DFT results

## Ag<sub>2</sub>ZnSi<sub>2</sub> in C2/m
r2SCAN results
average volume per atom: 17.9 Å³/atom

## Li<sub>8</sub>Sn in I4/mmm
mBEEF results
average volume per atom: 18.0 Å³/atom

## Pb<sub>2</sub>PdO<sub>3</sub> in Immm
r2SCAN results
average volume per atom: 15.7 Å³/atom

## NbZn2Tl in P4/mmm
PET-MAD-S 1.6 (machine-learned potential) results
average volume per atom: 17.2 Å³/atom